According to r2SCAN, with a whole hole, BeCo2O4 (Fd-3m, #227) (element: O, hole: whole) has a first inflection of the O K edge with a whole hole of 531.0 eV, a first peak of the O K edge with a whole hole of 531.4 eV, a cross-section at the first peak of the O K edge with a whole hole of 1.527 Mb and a tallest peak of the O K edge with a whole hole of 531.4 eV. According to r2SCAN, with a whole hole, Li5Cu(PO4)2 (P2_1/m, #11) (element: O, hole: whole) has a first inflection of the O K edge with a whole hole of 534.6 eV, a first peak of the O K edge with a whole hole of 536.8 eV, a cross-section at the first peak of the O K edge with a whole hole of 1.887 Mb and a tallest peak of the O K edge with a whole hole of 536.8 eV. At the r2SCAN, with a whole hole level, NaBa2SrTi2Ta2O12 (P-4m2, #115) (element: O, hole: whole) shows a first inflection of the O K edge with a whole hole of 530.7 eV, a first peak of the O K edge with a whole hole of 532.2 eV, a cross-section at the first peak of the O K edge with a whole hole of 0.742 Mb and a tallest peak of the O K edge with a whole hole of 536.9 eV. At the r2SCAN, with a whole hole level, Cs3CoO4 (P2_13, #198) (element: O, hole: whole) shows a first inflection of the O K edge with a whole hole of 528.8 eV, a first peak of the O K edge with a whole hole of 529.2 eV, a cross-section at the first peak of the O K edge with a whole hole of 1.699 Mb and a tallest peak of the O K edge with a whole hole of 529.2 eV. At the r2SCAN, with a whole hole level, HfZrO (P31m, #157) (element: O, hole: whole) shows a first inflection of the O K edge with a whole hole of 532.5 eV, a first peak of the O K edge with a whole hole of 534.4 eV, a cross-section at the first peak of the O K edge with a whole hole of 1.406 Mb and a tallest peak of the O K edge with a whole hole of 534.4 eV.